MoCdInF6 (P312); PET-OMat-S (machine-learned potential); cell volume per atom: 19.2 Å³/atom